First-principles data

[HSE06 hybrid DFT] Pb2Ge3SeTe4 (Imm2): volume = 30.2 Å³ per atom
[r2SCAN meta-GGA] InGaAlP3 (P3m1): volume = 22.1 Å³ per atom
[r2SCAN+SOC] Ba2CuAu (P63/mmc): E_form = -0.41 eV/atom
[mTASK] MoCu4Al3 (P4/mmm), on the lattice of MoRu4Al3: theoretical band gap E_g = 0.00 eV